Calculated properties

Task: estimate the HSE06 ΔSCF on r2SCAN+rVV10 geometries result for a surface O atom (bonded to H and 3 Zr; donating an H bond to Cl; 0.7 Å below the adsorbate-free surface's top heavy atom) beside intact adsorbed TaCl5 on hydroxylated monoclinic ZrO2(-111), with 4.5 bridging OH per nm² (coverage 0.75 per nm²) (remark: its lab check passed, but had no case like this; a bond of the surface opens).
Answer: O 1s binding energy (referenced to the vacuum level of the adsorbate-free surface, calibrated to one measured line) 536.67 eV and O 1s relative binding energy (substrate line set to zero) 2.04 eV

Task: estimate the r2SCAN ΔSCF on r2SCAN+rVV10 geometries result for a surface O atom (bonded to Hf, and to Al of the adsorbate; 1.3 Å below the adsorbate-free surface's top heavy atom) beside the adsorbed product of the step O-H* + AlCl3 → O-AlCl2* + HCl on amorphous HfO$_2$ with 6.7 OH groups/nm² (surface coverage 0.84 nm⁻²) (remark: its lab check passed, but had no case like this; one small patch, and a learned potential made the glass; the product may have lower forms).
Answer: O 1s binding energy (referenced to the vacuum level of the adsorbate-free surface, calibrated to one measured line) 534.15 eV, O 1s relative binding energy (substrate line set to zero) -0.20 eV, O 1s core-level shift excluding final-state screening, relative to the same line of the substrate -0.73 eV and O 1s XPS shift due to final-state effects, measured from the substrate's own peak 0.53 eV

Task: estimate the HSE06 ΔSCF on r2SCAN+rVV10 geometries result for a surface O atom (bonded to 4 La; 1.1 Å below the adsorbate-free surface's top heavy atom) beside reacted H2S (split into SH (on La) and H (on O)) on bare h-La$_2$O$_3$(0001) (surface coverage 0.83 nm⁻²) (remark: its lab check passed, but had no case like this; other products may be lower; a little less sure, as it converged slowly).
Answer: O 1s binding energy (referenced to the vacuum level of the adsorbate-free surface, calibrated to one measured line) 532.85 eV

Task: estimate the HSE06 ΔSCF on r2SCAN+rVV10 geometries result for a surface O atom (bonded to Ga, and to Si of the adsorbate; 0.3 Å above the adsorbate-free surface's top heavy atom) beside reacted SiHCl3 (split into Cl2HSi (on Ga and O) and Cl (on Ga)) on bare β-Ga2O3(010) (coverage 0.73 per nm²) (remark: its lab check passed, but had no case like this; the surface is metastable, as it has a lower form; other products may be lower).
Answer: O 1s binding energy (referenced to the vacuum level of the adsorbate-free surface, calibrated to one measured line) 537.98 eV and O 1s relative binding energy (substrate line set to zero) 1.68 eV

Q: What does r2SCAN ΔSCF on r2SCAN+rVV10 geometries give for a surface O atom (bonded to H and Si, and to Mn of the adsorbate; donating an H bond to O; 0.1 Å above the adsorbate-free surface's top heavy atom) beside the adsorbed product of the step O-Mn(EtCp)* + HCOOH → O-Mn(O2CH)* + EtCpH (earlier: Mn(EtCp)2 binds at O-H and loses EtCp as EtCpH) on α-cristobalite SiO2(101) with 4.9 single silanols per nm² (coverage 0.61 per nm²) (remark: its lab check passed, but had no case like this; the product may have lower forms)?
A: The O 1s binding energy (referenced to the vacuum level of the adsorbate-free surface, calibrated to one measured line) is 537.89 eV, the O 1s relative binding energy (substrate line set to zero) is -0.08 eV, the O 1s core-level shift excluding final-state screening, relative to the same line of the substrate is -0.07 eV and the O 1s XPS shift due to final-state effects, measured from the substrate's own peak is -0.01 eV.

Q: What does PBEsol ΔSCF on r2SCAN+rVV10 geometries give for an O atom (in F2HOTi; bonded to H and Ti, and to Ti of the surface; donating an H bond to O) of the adsorbed product of the step O-TiF3* + H2O → O-TiF2(OH)* + HF (earlier: TiF4 binds at O-H and loses F as HF) on hydroxyl-covered anatase TiO$_2$(001) with a terminal OH density of 4.7 × 10¹⁴ cm⁻² (surface coverage 0.78 nm⁻²) (remark: its lab check passed, but had no case like this; the real surface's full reconstruction is left out; the product may have lower forms)?
A: The O 1s binding energy (referenced to the vacuum level of the adsorbate-free surface, calibrated to one measured line) is 536.70 eV and the O 1s relative binding energy (substrate line set to zero) is 1.02 eV.

Task: estimate the PBEsol ΔSCF on r2SCAN+rVV10 geometries result for an O atom (in C9H21O3Ti; bonded to C and Ti, and to Zn of the surface) of the adsorbed product of the step O-H* + Ti(OiPr)4 → O-Ti(OiPr)3* + iPrOH on hydroxylated wurtzite ZnO(0001) surface with 5.6 OH per nm² in bridge sites (surface coverage 0.92 nm⁻²) (remark: its lab check passed, but had no case like this; the slab has an unscreened polarization field; the slab's own field lowers the top's lines by roughly 0.2 eV against the substrate's; the product may have lower forms).
Answer: O 1s binding energy (referenced to the vacuum level of the adsorbate-free surface, calibrated to one measured line) 534.20 eV and O 1s relative binding energy (substrate line set to zero) 0.68 eV

Task: estimate the LAK ΔSCF on r2SCAN geometries result for an O atom (bonded to 3 Al at 1.78 to 1.92 Å; 2.5 Å from the defect's centre; 3.7 Å into the amorphous Al2O3 from the electrode's outer plane) at an O vacancy (1.4 Å outside the electrode's outer plane) in a stack of W(110)–amorphous Al$_2$O$_3$–W(110) junction with O added at an areal density of 6.2 nm⁻² (remark: atoms' shifts narrowly missed their lab check; one small model of the interface; the stack has a lower, rebuilt form; the oxide's binding energies are probably too high).
Answer: O 1s BE (vs. E$_F$, calibrated to one measured line) 532.07 eV